{"formula": "ScFe₁₂", "sg": "Immm, No. 71", "xc": "r2SCAN", "DOS within ~0.4 eV of E_F [states/eV per atom]": 0.624, "degree of spin polarisation around E_F [%]": -47.14, "largest local magnetic moment (spin contribution) [μB]": 2.899}
{"formula": "V₃Mo₄", "sg": "R3̄, No. 148", "xc": "r2SCAN", "DOS within ~0.4 eV of E_F [states/eV per atom]": 0.721}
{"formula": "Ba3Sc2O7", "sg": "I4/mmm", "case": "neutral O vacancy (site 3 of 3), 24-atom cell", "xc": "r2SCAN", "DOS within ~0.4 eV of E_F [states/eV per atom]": 0.707}
{"formula": "LaY₂Pd₉", "sg": "P4/mmm, No. 123", "case": "substitutional nickel impurity at the palladium site (Ni(Pd)) (site 2 of 4), sublattice concentration 1/18", "xc": "r2SCAN", "DOS within ~0.4 eV of E_F [states/eV per atom]": 0.353, "degree of spin polarisation around E_F [%]": -20.83}
{"formula": "ScCoBN", "sg": "P4/nmm, No. 129", "case": "substitutional bismuth impurity at the scandium site (Bi(Sc)), sublattice concentration 1/8", "xc": "LDA", "DOS within ~0.4 eV of E_F [states/eV per atom]": 0.340}
{"formula": "Ta₃NbCo₈", "sg": "P4̄m2, No. 115", "case": "substitutional molybdenum impurity at the tantalum site (Mo(Ta)) (next to 12 Co and 4 Ta), sublattice concentration 1/6", "xc": "PBEsol", "DOS within ~0.4 eV of E_F [states/eV per atom]": 1.484, "total spin magnetic moment of the cell [μB]": 0.000, "largest local magnetic moment (spin contribution) [μB]": 0.000}
{"formula": "Ta₂Ge", "sg": "I4/mcm, No. 140", "case": "substitutional tin impurity at the germanium site (Sn(Ge)), 25% Sn substitution", "xc": "optB86b-vdW", "DOS within ~0.4 eV of E_F [states/eV per atom]": 0.628}
{"formula": "Ti3AuN", "sg": "Cmcm", "case": "P substituting for N, 1 in 6", "xc": "r2SCAN", "DOS within ~0.4 eV of E_F [states/eV per atom]": 0.710}
{"formula": "Ir2PtCuAl8", "sg": "P422", "case": "neutral Ir vacancy (next to 8 Al and 2 Cu), 24-atom cell", "xc": "PBEsol", "DOS within ~0.4 eV of E_F [states/eV per atom]": 0.404}
{"formula": "YMn₇O₁₂", "sg": "Im3̄, No. 204", "case": "substitutional platinum impurity at the manganese site (Pt(Mn)) (4-fold site), sublattice concentration 1/14", "xc": "HSE06", "remark": "not the ground state", "DOS within ~0.4 eV of E_F [states/eV per atom]": 0.100, "degree of spin polarisation around E_F [%]": 100, "total spin magnetic moment of the cell [μB]": 51, "largest local magnetic moment (spin contribution) [μB]": 3.670}
{"formula": "RhPt2", "sg": "I4/mmm", "case": "neutral Rh vacancy, 27-atom cell", "xc": "r2SCAN+D3(BJ)", "DOS within ~0.4 eV of E_F [states/eV per atom]": 1.398}
{"formula": "Ca₅Ge₃H", "sg": "I4/mcm, No. 140", "case": "neutral hydrogen self-interstitial (Hᵢ), 36-atom host supercell", "xc": "HSE12s", "DOS within ~0.4 eV of E_F [states/eV per atom]": 0.384}
{"formula": "Ba₂ZnAgPb₂", "sg": "C2/m, No. 12", "xc": "r2SCAN", "DOS within ~0.4 eV of E_F [states/eV per atom]": 0.668}
{"formula": "Ti2Pd9Ge", "sg": "P4/mmm", "case": "Au substituting for Pd (site 3 of 4), 1 in 36", "xc": "SCAN+rVV10", "DOS within ~0.4 eV of E_F [states/eV per atom]": 0.334}
{"formula": "E-phase TiNiSi", "case": "neutral antisite nickel on the silicon sublattice (Ni(Si)), 24-atom host supercell", "xc": "PBEsol", "DOS within ~0.4 eV of E_F [states/eV per atom]": 0.696}
{"formula": "BaSb₂", "sg": "I4₁/amd, No. 141", "xc": "r2SCAN", "DOS within ~0.4 eV of E_F [states/eV per atom]": 0.448}
{"formula": "IrCuAl2", "sg": "Cmme", "case": "neutral Al-on-Cu antisite, 32-atom cell", "xc": "r2SCAN+SOC", "DOS within ~0.4 eV of E_F [states/eV per atom]": 0.224}
{"formula": "Ba₅Ag", "sg": "P4/mmm, No. 123", "case": "substitutional platinum impurity at the silver site (Pt(Ag)), sublattice concentration 1/4", "xc": "MS-PBEl", "DOS within ~0.4 eV of E_F [states/eV per atom]": 1.370}
{"formula": "Nb3WS8", "sg": "Cm", "case": "Sc substituting for Nb (site 2 of 3), 1 in 9", "xc": "HSE06", "DOS within ~0.4 eV of E_F [states/eV per atom]": 0.426}
{"formula": "Ti₂RhCo₅", "sg": "I4/mmm, No. 139", "case": "neutral antisite cobalt on the titanium sublattice (Co(Ti)), 32-atom host supercell", "xc": "r2SCAN", "DOS within ~0.4 eV of E_F [states/eV per atom]": 0.694, "degree of spin polarisation around E_F [%]": -80.02, "total spin magnetic moment of the cell [μB]": 26.66, "largest local magnetic moment (spin contribution) [μB]": 2.092}
{"formula": "Sr2CaAu", "sg": "Pnma", "xc": "MS-PBEl", "DOS within ~0.4 eV of E_F [states/eV per atom]": 0.890}
{"formula": "Ti3Mo13", "sg": "Amm2", "case": "Hf substituting for Ti (next to 12 Mo and 2 Ti), 1 in 6", "xc": "HSE06", "DOS within ~0.4 eV of E_F [states/eV per atom]": 0.515}
{"formula": "TiTa₂NbC₄", "sg": "P4/mmm, No. 123", "case": "neutral antisite niobium on the tantalum sublattice (Nb(Ta)), 32-atom host supercell", "xc": "rMS-RPBEl", "DOS within ~0.4 eV of E_F [states/eV per atom]": 0.314}
{"formula": "χ-WCo₃", "xc": "HSE06", "DOS within ~0.4 eV of E_F [states/eV per atom]": 0.357, "degree of spin polarisation around E_F [%]": 12.43, "largest local magnetic moment (spin contribution) [μB]": 1.109}